DFT results

Crystal; Symmetry; System; Method; Remark; Result
gas-phase reaction PdCp(allyl) → Pd(allyl) + Cp; -; -; CCSD(T)//PBE0-D3(BJ); not checked against measurements; bond strength as the dissociation enthalpy at T = 298 K 348.2 kJ/mol
Si-terminated CaF2-type CoSi2(111) with a single F atom adsorbed per surface supercell; -; cut with its top layer 0.77 Å above the next (Co) layer, 147 Å² surface cell; r2SCAN meta-GGA; not checked against measurements; "k∥-conserving fraction of electron reflection 0.81; fraction of electrons reflected into a different band 0.52"
3C-SiC (F-43m) with N on 1.56% of the C sites (7.6×10²⁰ cm⁻³); -; periodic array of neutral dopants, at the undoped r2SCAN lattice, no spin-orbit coupling; HSE06 on r2SCAN geometries; not checked against measurements; E_F relative to the CB edge 0.426 eV
α-AlF3(01-12) with one extra AlF3 formula unit; -; ligand transfer F* + TiCl4 → Cl* + TiFCl3, which hands Cl to the added Al atom (originally bonded to 5 F), 1.92 nm² cell; transition-state theory on r2SCAN+rVV10; "this method missed its lab check on barriers; a higher saddle may lie on the way; a lower path may exist; the barrier may be largely the molecule's release from another site"; "log10 of the rate coefficient in s⁻¹ for crossing the activation barrier from the adsorbed state, 150 °C -7.7; log10 of the rate coefficient in s⁻¹ for crossing the activation barrier from the adsorbed state, 250 °C -3.6; log10 of the rate coefficient in s⁻¹ for crossing the activation barrier from the adsorbed state, 350 °C -0.8"
amorphous InGaZnO4; -; "In atom (neighbours O at 2.16, 2.18, 2.23 and 2.24 Å; H at 1.85 Å; nearest metal Ga at 3.16 Å; 1.85 Å from the defect) at interstitial H (charge -1; as H on metal; nearest metals In at 1.8 Å, In at 1.9 Å, Ga at 3.1 Å, Ga at 3.2 Å and Zn at 3.4 Å)"; r2SCAN meta-GGA; "not checked against measurements; a learned potential made the glass; usually not the lowest form at this charge; includes a lasting rearrangement of the glass; without the cell's charged background, about 0.2 eV higher per unit of positive charge; with the core hole its sign may differ"; "In 1s BE shift (initial state only) vs. mean In BE of the defect-free film 0.36 eV; initial-state chemical shift of the In 1s XPS binding energy from the same atom's defect-free value 0.45 eV"
O vacancy holding one H in amorphous Ga-Zn oxide (Ga:Zn = 5:1); -; mean over 5 sites with 2 Ga + 1 Zn around the site, Fermi level at the conduction band minimum, against ½O2 and ½H2; HSE06 hybrid DFT; "a learned potential made the glass; not checked against measurements"; "energy of formation for charge state +1 3.87 eV; energy of formation for charge state -1 4.19 eV"
non-crystalline Al2O3 carrying 7.2 OH per nm² of surface; -; Al atom (bonded to 3 C, and to O of the surface) of intact adsorbed AlEt3, coverage 0.90 per nm²; r2SCAN+rVV10; "one small patch, and a learned potential made the glass; the surface is metastable, as it has a lower form"; "smallest bond length d(Al–C) 1.99 Å; longest Al–C bond length 2.02 Å; length of the Al-O bond to the substrate 1.89 Å; height above the topmost non-hydrogen atom of the adsorbate-free surface 0.9 Å"
the gas-phase reaction PH2Br → PH2 + Br; -; -; a collision-limit estimate on r2SCAN-D4//PBE0-D3(BJ); not checked against measurements; "maximum possible log10 k∞ at 200 °C, k∞ in s⁻¹ -13.0; maximum possible log10 k∞ at 300 °C, k∞ in s⁻¹ -7.9; maximum possible log10 k∞ at 400 °C, k∞ in s⁻¹ -4.3"
the gas-phase ligand exchange Ga(C2H5)3 + SiH2Cl2 → Ga(C2H5)2Cl + SiH2ClCH2CH3; -; -; PBE0-D3(BJ)//ωB97X-D3(BJ); not checked against measurements; enthalpic barrier at 298 K from infinitely separated reactants along the singlet reaction path 68.6 kJ/mol
RuO(CH2CHCHCH2)* → RuO* + CH2CHCHCH2* on Ru(10-11); -; -; optB88-vdW//rev-vdW-DF2; this method puts whole depositions too far uphill; surface reaction energy ΔE, each adsorbate in its own cell 0.00 eV
gaseous GeH3(NiPr2); -; name: (diisopropylamino)germane; ωB97X-D3(BJ); -; widest angle at germanium between Ge–H and Ge–N bonds 114 °
ZnO; P63mc; inversion domain boundary of the type IDB* on (11-20); PBEsol on r2SCAN geometries; not checked against measurements; planar fault energy 187 mJ/m²
tetragonal (P42/nmc) HfO2 with Al on 6.25% of the cation sites and compensating vacancies on 1.56% of the O sites; -; clamped to the polar phase's (111) plane at +1% biaxial strain, in its own lowest orientation, one quasi-random Hf30Al2O63 cell; HSE06 on r2SCAN+rVV10 geometries; "not checked against measurements; the tetragonal cell is distorted, and is tetragonal only on average"; calculated VBM–CBM gap (counting any defect levels) 5.95 eV
HCl adsorbed on the Ir(111) surface precovered with 5.8 × 10^14 CO/cm²; -; 1.03 nm² cell; r2SCAN+rVV10//rev-vdW-DF2; "the same calculation in rev-vdW-DF2 missed its lab check on clean surfaces; it binds differently on the clean surface"; change in E_ads with respect to the pristine surface (positive = less strongly bound) 0.04 eV
coherently strained Pd on Ta(110); -; -; r2SCAN+rVV10; this method missed its lab check on wetting; "mean adatom binding energy in the first ML, gas-phase atom reference (positive = bound) 5.58 eV; energy per atom for the first ML to go subsurface, under the outermost substrate layer 0.99 eV"
β-Ga2O3; C2/m; O-site Br, on the 4i site with 3 Ga neighbours at a mean 1.91 Å; HSE06 hybrid DFT; "a charge may not be stable; the carriers may be the host's own; a further charge may be stable; this method missed its lab check"; maximum stable charge state 2 e